DFT results

Task: estimate the HSE06 result for Mg2GaBiO6 (R3).
Answer: calculated energy band gap 2.86 eV